First-principles data

InGaZnO4 in a low-density amorphous state at 4.75 g/cm³, In atom (neighbours O at 2.04 and 2.05 Å; nearest metal Zn at 3.19 Å; 2.96 Å from the defect) with the most spin in its sphere at an O vacancy holding one H (charge 0; as H on metal; the missing O was bonded to 2 In and 1 Ga; nearest metals Ga at 1.8 Å, In at 2.0 Å, In at 3.0 Å, Zn at 3.1 Å and In at 3.8 Å) by DFT (r2SCAN) (remark: a learned potential made the glass; this form is never the stable one in HSE06) => net s spin on the atom (in its PAW sphere) 0.204 electrons, net p spin on the atom (in its PAW sphere) 0.111 electrons, net d spin on the atom (in its PAW sphere) -0.001 electrons